Simulation summary

Al2SiO5 (Pnnm, No. 58), Bi dopant on an Al site (6-fold site), 1/8 substitution | r²SCAN | calculated maximum gap around the Fermi energy: 4.172 eV | calculated E$_{LUMO}$ − E$_{HOMO}$: 4.172 eV; vs lab value: undoped Al2SiO5 (andalusite, Pnnm): band gap 9.2 eV (300 K, normal-incidence specular reflectance)
MgYAu4Zn2 (R-3m) | r²SCAN | lattice constant a: 4.487 Å | lattice constant c: 25.24 Å
Ba$_3$Cu$_4$P$_4$ (P$\bar{3}$m1), B$_{\mathrm{i}}$[0] defect, relative to the pure elements, supercell of 33 atoms | r2SCAN+SOC (remark: doubtful: it includes the strain energy of another functional's geometry) | energy of formation: 0.3 eV
YZnPS (R-3m), sheet, 1 layer | DFT-LDA (remark: doubtful: it includes the strain energy of another functional's geometry) | ΔE$_f$: -1.2 eV/atom
Ruddlesden-Popper Ba$_2$SnO$_4$, Sc$_{\mathrm{Ba}}$ defect, 1 out of 10 | MACE-MPA-0 (machine-learned potential) | substitutional energy: -0.3 eV
ordered Rb$_{0.5}$K$_{0.5}$NaSe (P4mm) | vdW-DF3-opt2 | calculated band gap E$_g$: 1.9 eV
KNa$_2$Au$_3$As$_2$ (R$\bar{3}$m) | DFT-LDA | calculated E$_{LUMO}$ − E$_{HOMO}$: 0.087 eV
ScSb5Se6Te3 (Cm), sheet, 2 layers | HSE06+D3 (remark: doubtful) | ionization potential (IP): 4.2 eV
InSbO3 (R-3), sheet, 1 layer | r2SCAN+D3(BJ) | ΔE$_f$: -1.6 eV/atom
SrAu3 (R-3m) | r2SCAN+SOC | DOS near E$_F$ (about ±0.2 eV): 0.306 states/eV per atom | average Fermi velocity: 8.022 10⁵ m/s
Ag$_3$AsSe$_4$ (Pmn2$_1$) | r²SCAN | ΔE$_f$: -0.1 eV/atom
RhTeBr (P2$_1$/m) | r2SCAN+D3(BJ) | cell volume per atom: 24 Å3/atom